First-principles data

formula & space group & system & method & remark & result \\
\hline
NbRu$_{2}$Al & P4/mmm & neutral Ru vacancy, 32-atom cell, from the pure elements & WC & doubtful: it includes the strain energy of another functional's geometry & E$_{form}$ 2.5 eV \\
Mg2Ag4SiGeTe8 & C2 & - & MACE-MPA-0 (machine-learned potential) & - & volume per atom 33 Å³ per atom \\